Simulation summary

| Crystal | Symmetry | Functional | Remark | Formation energy from the elements [eV atom⁻¹] |
|---|---|---|---|---|
| Ba2MgAgAl4 | C2/m | BEEF-vdW | - | -0.12 |
| Ga3BN2P2 | P3m1, no. 156 | DFT (r2SCAN) | - | -0.33 |
| WRu2Zn | P4/mmm, no. 123 | DFT (r2SCAN) | - | -0.12 |
| SrAuAg | P-6m2, no. 187 | DFT (r2SCAN) | - | -0.57 |
| Mg2Rh2Si | P4/mbm | OFR2 | doubtful: it includes the strain energy of another functional's geometry | -0.62 |
| Ga3AlP2Sb2 | P3m1, no. 156 | DFT (r2SCAN) | - | -0.29 |
| TaPt5 | Cmmm | r2SCAN-L | doubtful: it includes the strain energy of another functional's geometry | -0.51 |
| Ti6NbBi | Amm2, no. 38 | vdW-DF2 | - | 0.05 |
| CsRb3Cd2Sn2Te8 | P222 | PET-MAD-S 1.6+D3(BJ) (machine-learned potential) | - | -0.83 |
| BaSrHg4 | F-43m | PET-OMAD-S (machine-learned potential) | - | -0.46 |
| Sr4Ta3NbO14 | Amm2, no. 38 | DFT (r2SCAN) | - | -3.33 |
| Hf2TaIr5 | Pbam | DFT (r2SCAN) | - | -0.86 |
| Cu2Sn2P3Sb | C2, no. 5 | DFT (r2SCAN) | - | -0.02 |
| ZrW2MoN2 | P4mm, no. 99 | optPBE-vdW | doubtful: it includes the strain energy of another functional's geometry | -0.20 |
| Ti2Co2Al | P4/mbm, no. 127 | MACE-MPA-0 (machine-learned potential) | - | -0.44 |
| TaRu6Ga5 | Cmmm, no. 65 | DFT (r2SCAN) | - | -0.46 |
| Li2MnBr2Cl2 | Pmm2, no. 25 | DFT (r2SCAN) | - | -1.75 |
| Ir3Ni7 | C2/m, no. 12 | hybrid DFT (HSE06) | doubtful: it includes the strain energy of another functional's geometry | 0.21 |
| Ti4Cu3PtAl8 | I4/mmm, no. 139 | DFT (r2SCAN) | - | -0.48 |
| Rh6CuAg7 | Amm2, no. 38 | DFT (r2SCAN) | - | 0.16 |
| AsS2 | P21, no. 4 | DFT (LDA) | doubtful: it includes the strain energy of another functional's geometry | -0.15 |
| CuAgAl2S2Te2 | P1, no. 1 | DFT (PBEsol) | - | -0.51 |
| Zr4SnC2Se | P-6m2, no. 187 | DFT (PBEsol) | - | -1.11 |
| Cd2Zn3Se2Te3 | Cm | r2SCAN+D3(BJ) | doubtful: it includes the strain energy of another functional's geometry | -0.62 |